First-principles data

tetragonal Ga₃Mn₄V (P4/mmm, No. 123) by r²SCAN → minimum V–Mn interatomic distance 2.63 Å, minimum Mn–Ga interatomic distance 2.64 Å
orthorhombic LuNpO₃ (Pnma, No. 62) by r2SCAN+U → minimum Lu–O interatomic distance 2.20 Å, minimum Np–O interatomic distance 2.31 Å
hexagonal Mn₄N₃Zn (P6₃/mmc, No. 194) by r²SCAN → minimum Mn–N interatomic distance 2.04 Å, minimum Zn–Mn interatomic distance 2.72 Å
PtICl3 (C2/m) by r2SCAN+rVV10 → minimum Pt–Cl interatomic distance 2.33 Å, minimum Pt–I interatomic distance 2.62 Å
monoclinic CeMnSe₃ (P2₁/m, No. 11) by r²SCAN → minimum Mn–Se interatomic distance 2.57 Å, minimum Ce–Se interatomic distance 2.91 Å
Mg8Pt2Cu (C2/m) by r²SCAN → minimum Mg–Pt interatomic distance 2.66 Å, minimum Mg–Cu interatomic distance 2.69 Å
tetragonal CrFeV (P4/nmm, No. 129) by r²SCAN → minimum V–Fe interatomic distance 2.50 Å, shortest Cr–Cr distance 2.54 Å
monoclinic Br₄Cs₂F₂Np (C2/m, No. 12) by r2SCAN+U → minimum Np–F interatomic distance 2.09 Å, minimum Np–Br interatomic distance 2.82 Å, minimum Cs–F interatomic distance 3.09 Å
Tl4HgBr6 (P4/mnc) by r2SCAN+rVV10 → minimum Hg–Br interatomic distance 2.55 Å, minimum Tl–Br interatomic distance 3.26 Å
La2ScAl (P4mm) by r²SCAN → minimum Sc–Al interatomic distance 2.96 Å, minimum La–Al interatomic distance 3.32 Å, minimum La–Sc interatomic distance 3.50 Å
tetragonal Ac₃MoN₅ (I4/mcm, No. 140) by r²SCAN → minimum Mo–N interatomic distance 1.85 Å, minimum Ac–N interatomic distance 2.58 Å
rhombohedral SSe₃TaTl₃ (R3m, No. 160) by r2SCAN+rVV10 → minimum Ta–S interatomic distance 2.26 Å, minimum Ta–Se interatomic distance 2.41 Å, minimum Tl–S interatomic distance 3.09 Å
Rb2HoBiSe4 (P2/m) by r2SCAN+rVV10 → minimum Ho–Se interatomic distance 2.87 Å, minimum Bi–Se interatomic distance 2.95 Å, minimum Rb–Se interatomic distance 3.37 Å
monoclinic AtGaS (P2₁/c, No. 14) by r2SCAN+rVV10 → minimum Ga–S interatomic distance 2.32 Å, minimum Ga–At interatomic distance 2.61 Å
tetragonal Ag₃CaSc₂ (P4/mmm, No. 123) by r²SCAN → minimum Sc–Ag interatomic distance 2.90 Å, minimum Ca–Ag interatomic distance 3.23 Å
tetragonal Bi₈Ca₄Ni₃ (P-4m2, No. 115) by r2SCAN+rVV10 → minimum Ni–Bi interatomic distance 2.55 Å, shortest Bi–Bi distance 3.19 Å, minimum Ca–Ni interatomic distance 3.19 Å